W in place of one Ta atom 4.0 Å below the Al-terminated Al3Ta(110) surface | RPBE on rescaled rev-vdW-DF2 geometries (remark: the same calculation in rev-vdW-DF2 missed its lab check on pure metals) | energy to replace one tantalum atom with tungsten using the elemental solids as reservoirs 0.62 eV
stepped Ir(211) slab with one C-for-Ir substitution in its topmost atomic plane, relaxed C position: off-site | RPBE on rescaled rev-vdW-DF2 geometries (remark: the same calculation in rev-vdW-DF2 missed its lab check on pure metals) | formation energy of substitutional C at the Ir site with respect to CH₄(g) − 2 H₂(g) and Ir(s) 2.01 eV | solute segregation energy (zero at the corresponding site 4.6 Å deep, negative where this site is more stable) -2.31 eV
P substituting for one Co atom 1.9 Å beneath the (0001) surface of ferromagnetic Co | BEEF-vdW on rescaled rev-vdW-DF2 geometries (remark: the same calculation in rev-vdW-DF2 missed its lab check on pure metals) | P-for-Co substitutional energy with μ(P) = E(PH₃, gas) − (3/2)E(H₂, gas) and μ(Co) = E(FM bulk Co) per atom -0.43 eV | solute segregation energy (zero at the corresponding site 4.0 Å deep, negative where this site is more stable) 0.19 eV
In substituting for one Si atom at a depth of 1.4 Å in Si-terminated RhSi(011) (MnP structure), unit cell with b < a < c, In leaves the site during geometry optimization | BEEF-vdW on rescaled rev-vdW-DF2 geometries (remark: the same calculation in rev-vdW-DF2 missed its lab check on pure metals) | E_subst for In replacing Si, with μ(In) = E(InH₃, gas) − (3/2)E(H₂, gas) and μ(Si) = E(solid Si) per atom -0.50 eV | solute segregation energy (zero at the corresponding site 4.2 Å deep, negative where this site is more stable) -0.59 eV
W substituting for Ta in amorphous Ta₄₀W₃₅Si₂₅, averaged over sites | r²SCAN (remark: not checked against measurements; a learned potential made the glass; only 2 sites gave a value) | substitutional energy with respect to bulk tungsten and bulk tantalum 0.60 eV
Cl in place of one Rh atom 1.8 Å below the Rh(100) surface | r²SCAN+rVV10 on rescaled rev-vdW-DF2 geometries (remark: the same calculation in rev-vdW-DF2 missed its lab check on pure metals; metastable, as the impurity lies over 1 eV lower away from the site) | substitutional formation energy E_f (μ_Cl from gaseous HCl minus 1/2 H₂, μ_Rh from bulk solid Rh) 3.71 eV | solute segregation energy (zero at the corresponding site 3.7 Å deep, negative where this site is more stable) 0.15 eV
Ni_Si in NiSi₂(111) (Si termination, depth 1.4 Å) | r²SCAN+rVV10 on rescaled rev-vdW-DF2 geometries (remark: the same calculation in rev-vdW-DF2 missed its lab check on pure metals) | formation energy of substitutional Ni with respect to elemental solid Si and ferromagnetic bulk Ni 0.06 eV | solute segregation energy (zero at the corresponding site 4.6 Å deep, negative where this site is more stable) 0.40 eV
Sb substituting for one Mo atom at a depth of 4.1 Å in Si-terminated Mo₃Si(110) | BEEF-vdW on rescaled rev-vdW-DF2 geometries (remark: the same calculation in rev-vdW-DF2 missed its lab check on pure metals) | E_subst for Sb replacing Mo, with μ(Sb) = E(SbH₃, gas) − (3/2)E(H₂, gas) and μ(Mo) = E(solid Mo) per atom 1.66 eV